Within transition-state theory on rev-vdW-DF2//r2SCAN+rVV10, (cyclopentadienyl)tris(dimethylamido)hafnium adsorbed on hydroxylated m-ZrO2(-111) surface (4.5 bridging OH/nm²) (surface cell area 1.33 nm², p = 10 Pa) (remark: not checked against measurements; a lower, reacted state exists; includes a rearrangement of the surface) is found to have a log₁₀ of the equilibrium fractional surface coverage of the undissociated molecule at 250 °C, reactions excluded of -11.7.
Within harmonic transition-state theory on r2SCAN+rVV10//rev-vdW-DF2, the Rh(CH2CHCH2)(CO)* fragmentation step giving Rh(CO)* + CH2CHCH2* on an Rh(111) slab (remark: the same calculation in rev-vdW-DF2 missed its lab check on barriers; DFT didn't follow the whole path; the slab's lower magnetic state isn't used) is found to have a log10 of the forward rate constant in s⁻¹ at 200 °C of 11.5, a log10 of the forward rate constant in s⁻¹ at 300 °C of 11.7, a log10 of the forward rate constant in s⁻¹ at 400 °C of 11.8 and a log10 of the backward rate constant in site⁻¹ s⁻¹ at 300 °C and unit coverages of 12.0.
Within optB86b-vdW on r2SCAN geometries, the point defect Zn(i) in pentatitanium trisilicide (Ti5Si3) (#193) (remark: not checked against measurements) is found to have a heat of solution of Zn from bulk zinc of 1.11 eV.
F on O's site in amorphous InGaZnO4 (cooled at 270 K/ps) (at an O site originally bonded to Ga at 1.82 Å, In at 2.14 Å, In at 2.32 Å) was studied in DD-PBE0 (remark: a learned potential made the glass; not checked against measurements; one site in one model), where its (+/-) CTL below the CBM equals -0.34 eV.
Within r2SCAN+rVV10, Al0.67Sc0.33N in the sodium chloride structure with Ca occupying 2.08% of the cation positions and O occupying 2.08% of the anion positions (cell and ions relaxed to zero stress, single Al31Sc16CaN47O SQS cell) (remark: this method missed its lab check) is found to have an energy relative to the wurtzite phase of 112.9 meV per formula unit.
Within PBEsol on HSE06 geometries, the point defect N(O) in HZO (HfZrO4) (#7) (polar orthorhombic phase, Hf and Zr in alternate (001) planes, charge 0, spin 1/2, on the O site with 2 Hf and 1 Zr at a mean 2.11 Å, about C1 symmetry, nucleus: Hf with 6 O at 2.04 to 2.24 Å and 1 N at 2.18 Å, 2.18 Å from the atom with the most spin) (remark: this charge is never the stable one) is found to have a Voronoi atomic spin population ρ of -0.004 electrons.
A C atom (in C3H7Cl2Si; bonded to 3 H and C) of reacted Si(nPr)Cl3 (split into C3H7Cl2Si (on O) and Cl (with no bond to the surface)) on a-Al2O3 (7.2 OH/nm²) (surface coverage 0.90 nm⁻²) was studied in r2SCAN+rVV10 (remark: one small patch, and a learned potential made the glass; the surface is metastable, as it has a lower form; other products may be lower), where its C-H bond distance equals 1.09 angstrom, its bonded C–C distance equals 1.52 angstrom and its perpendicular height above the outermost heavy atom of the adsorbate-free substrate equals 3.8 angstrom.
gaseous Re(O)H (name: hydridooxorhenium) was studied in B2GP-PLYP-D3(BJ)//ωB97X-D3(BJ) (remark: a ground state's spin is unsure), where its Eel(quintet) − Eel(triplet) equals 0.13 eV.
Within ωB97X-D3(BJ), the transition state of the gas-phase reaction Hf(CH3O)3Cp + Si(OH)2(OSiH3)2 → Hf(OSi(OH)(OSiH3)2)(CH3O)2Cp + CH3OH (singlet path; second reactant: a molecular model of a geminal silanol; surface modeled: silica) is found to have a r(H–O) for the bond being formed of 1.27 angstrom and a BO_Mayer(H–O) of the forming bond of 0.38.
Within r2SCAN-D4/SMD//B3LYP-D4, the reaction of the TiO2 model cluster Ti(OH)3-OTi(OH)3 with HF2⁻ and NH4⁺ in water that breaks the Ti–O bond (microsolvated by 3 additional H2O, c(preassociated etchant) = 1 mol/L, entering ligand first adds to the metal center) (remark: this method missed its lab check; includes the metal's uptake of water; the metal may hold too few waters; forms with a further bridge, which can be much lower, were left out) is found to have a G(reactant complex) − G(separated reactants) at 25 °C of 0.1 kJ/mol, a Gibbs free energy of the first transition state (Ti-F bond formation) relative to the separated reactants at 25 °C of 8.7 kJ/mol, a relative free energy ΔG of IM1 at 25 °C (bond still intact, new ligand other than water at the metal centre, separated reactants taken as zero) of -28.8 kJ/mol, a ΔG of TS2 vs. separated reactants (Ti–F formation, 25 °C) of -18.2 kJ/mol, a ΔG of the second intermediate vs. separated reactants (bond intact, new ligand other than H2O on the metal, 25 °C) of -57.9 kJ/mol and a Gibbs free energy of TS3 (Ti-O bond cleavage) relative to the separated reactants at 25 °C of -9.9 kJ/mol.
Within r2SCAN+rVV10, the reaction Ru(chd)(CO)3 → Ru(chd)(CO)2* + CO* (Ru(chd)(CO)3 = tricarbonyl(1,3-cyclohexadiene)ruthenium) at a full inhibitor layer of trimethoxy(propyl)silane (bound by Si(nPr)(OMe)3 → SiC6H15O3* + ½ H2; 1.9 per nm²), less one molecule per cell, on bare Ru(0001) (1.57 nm² cell) (remark: not checked against measurements; an unconfirmed saddle) is found to have an apparent barrier (transition state vs. separated reactants) of -4.15 eV and a ΔE‡ shift of the TS level by the inhibitor (inhibited − uninhibited, best site on each) of -0.09 eV.
The reaction [C6H6N]* + Ru(tmm)(CO)3 → [C6H6N]Ru(tmm)(CO)2* + CO (Ru(tmm)(CO)3 = tricarbonyl(trimethylenemethane)ruthenium) at a full inhibitor layer of aniline (bound by aniline → C6H6N* + H*; 4.5 per nm²), less one molecule per cell, on bare TiSi2(001) in the C54 phase (surface cell area 1.57 nm², p = 10 Pa) was studied in transition-state theory on r2SCAN+rVV10 (remark: not checked against measurements; from a constrained structure, not a true saddle; the slab has a lower form; with estimated vibrations), where its log10 of the pre-exponential factor for the reaction from the adsorbed state in s⁻¹ at 250 °C equals 11.4 and its log k (base 10, k in s⁻¹) for the surface reaction from the adsorbed state at 250 °C equals -19.3.